## TiTaSi2 (#25)
PBE results
unit cell dimension a: 3.558 Å
lattice parameter b: 3.781 Å
lattice parameter c: 4.554 Å
theoretical density: 7.725 g/cm3
mean nearest-neighbor separation: 2.604 Å